We ran PBEsol on CdHg2Zn2Te5 (space group C2) and found that its softest optical mode frequency at q = 0 (negative if unstable) is 30.17 cm⁻¹. When K₆O₂Se (space group P-31m, #162) is calculated with PBEsol, the softest optical mode frequency at q = 0 (negative if unstable) is 28.99 cm⁻¹. We ran PBEsol on FeIr8 (space group I4/mmm) and found that its softest optical mode frequency at q = 0 (negative if unstable) is 119.4 cm⁻¹. When Rh2CoSe6 (space group C2/m) is calculated with PBEsol, the softest optical mode frequency at q = 0 (negative if unstable) is 80.82 cm⁻¹. When Cr₂CoGe (space group F-43m, #216) is calculated with r2SCAN (remark: doubtful), the softest optical mode frequency at q = 0 (negative if unstable) is 146.1 cm⁻¹. We ran PET-MAD-S 1.6 (machine-learned potential) on Ga₃Al₂P₄Sb (space group Cm, #8) and found that its softest optical mode frequency at q = 0 (negative if unstable) is 67.97 cm⁻¹. We ran PET-OMat-S (machine-learned potential) on MgScZr (space group P4/nmm, #129) and found that its softest optical mode frequency at q = 0 (negative if unstable) is 66.68 cm⁻¹. When Ba₃Al₂GeSi (space group Imm2, #44) is calculated with PET-MAD-S 1.6 (machine-learned potential), the softest optical mode frequency at q = 0 (negative if unstable) is 55.87 cm⁻¹. When Ni₂AuZn (space group Pmmn, #59) is calculated with PET-OMat-S (machine-learned potential), the softest optical mode frequency at q = 0 (negative if unstable) is 65.74 cm⁻¹. When Zr₃PtCu₂Al₃ (space group P-62m, #189) is calculated with EAM (force field) (remark: doubtful: it relaxed to a cell whose proportions differ from the given one's by over 8%), the softest optical mode frequency at q = 0 (negative if unstable) is 62.52 cm⁻¹. We ran PET-OMAD-S (machine-learned potential) on BaIr₂BAs (space group I4mm, #107) and found that its softest optical mode frequency at q = 0 (negative if unstable) is 78.01 cm⁻¹. When Cr₂SbTe₆ (space group P-31m, #162) is calculated with r2SCAN (remark: not the ground state), the softest optical mode frequency at q = 0 (negative if unstable) is 50.89 cm⁻¹.